Within DFT (PBEsol), orthorhombic Ti-V-Ag compound Ti$_{5}$VAg$_{8}$ (#65) (+1.2% biaxial strain parallel to (001)) (remark: not the ground state) is found to have an a-axis lattice constant of 4.688 angstrom, a b-axis length of 21.52 angstrom, a c-axis length of 4.598 angstrom, a density ρ of 8.255 g/cm³, a mean NN distance of 2.752 angstrom and a shortest center-to-vertex distance in the Ti coordination polyhedron of 2.737 angstrom. Within DFT (LDA), tetragonal Co-Ga compound Co$_{4}$Ga (#87) (-1.2% biaxial strain parallel to (001)) is found to have a mean atomic volume of 10.3 Å³/atom. Within DFT (PBEsol), tetragonal AgIn$_{2}$AsSe$_{2}$ (#119) is found to have an elastic stiffness c44 of 22.55 GPa, a ν$_{H}$ of 0.356, a v$_{L}$ (polycrystal) of 3.685 km/s, an isotropic aggregate V$_{S}$ of 1.744 km/s and an elastic-constant Debye temperature T$_{D}$ of 193.1 K. Within RPA@r2SCAN, SbGaO2S (P4mm) (remark: doubtful: it includes the strain energy of another functional's geometry) is found to have a formation energy from the elements of -1.31 eV atom⁻¹. TaCoS5 (Cmcm) was studied in HSE03, where its calculated VBM–CBM gap equals 0.00 eV. Within hybrid DFT (HSE06), orthorhombic potassium cadmium germanide K$_{2}$CdGe (#63) (same cell size and shape as K$_{2}$CdSn) is found to have a calculated direct gap E$_{g}$,dir of 0.753 eV. trigonal Co-Pt compound Co$_{2}$Pt$_{7}$ (#162) was studied in DFT (PBEsol), where its formation energy from the elements equals -0.04 eV atom⁻¹. Within DFT (r2SCAN), HfPt6Ge6 (P6/mmm) is found to have a mean atomic volume of 16.7 Å³/atom. Within optPBE-vdW, orthorhombic Au-Cu compound Au$_{3}$Cu (#59) is found to have an average DOS within approximately ±0.2 eV of the Fermi level of 0.302 states/eV per atom. Within r2SCAN+D3(BJ), Sb4As2TeS3 (Cm) (-1.6% uniaxial strain along [010]) is found to have an energy relative to the unstrained structure of 1.463 meV/atom and a σ (uniaxial, tension positive) of -1.125 GPa. Ti$_{2}$InN MAX phase (-1.5% biaxial strain parallel to (0001)) was studied in DFT (r2SCAN), where its calculated VBM–CBM gap equals 0.00 eV. When unstrained Ti2InN (Cr2AlC type, P63/mmc) is measured, the band gap is 0 eV (a metal, no gap). Within DFT (r2SCAN), cubic double perovskite Ba$_{2}$ZnWO$_{6}$ is found to have a calculated VBM–CBM gap of 3.40 eV. monoclinic Ni-Cu-Ag-In compound Ni$_{4}$CuAgIn$_{6}$ (#10) (+1.6% strain applied along the [100] axis) was studied in DFT (r2SCAN), where its average DOS within approximately ±0.4 eV of the Fermi level equals 0.433 states/eV per atom, its energy relative to the unstrained structure equals 1.888 meV/atom and its σ (uniaxial, tension positive) equals 1.985 GPa. TiZrCN (R3m) was studied in DFT (LDA), where its average DOS within approximately ±0.2 eV of the Fermi level equals 0.314 states/eV per atom and its average electron speed at the Fermi level equals 6.378 10⁵ m/s. triclinic AgGaClBr$_{3}$ (#1) was studied in DFT (PBEsol), where its bulk modulus K equals 7 GPa. Within MACE-MPA-0 (machine-learned potential), Zn7S5Se2 (C2/m) is found to have a mean atomic volume of 17.4 Å³/atom.